Crystal  Symmetry  System  Method  Result
trigonal WVS2Se2  P3m1  -2% biaxial strain parallel to (0001)  PBE+rVV10L  electronic density of states near the Fermi level (within about 0.2 eV) 0.262 states/eV per atom; spin polarization P close to the Fermi level -25.47 %; maximum local spin moment 0.722 μB
PdNiSi  F-43m  -  PBE  electronic density of states near the Fermi level (within about 0.2 eV) 0.607 states/eV per atom; Fermi-surface average of vF 6.702 10⁵ m/s